Computed values

r2SCAN+rVV10 on rev-vdW-DF2 geometries gives an ordered monolayer of the thiol C12H23F3S (R-SH → RS* + ½ H2, R = 12,12,12-trifluorododecyl) on clean Ir(111) single-crystal surface (remark: this kind of calculation missed its lab check) a packing density with the lowest energy per molecule (out of 3.14, 3.93 and 4.49) of 3.14 molecules/nm².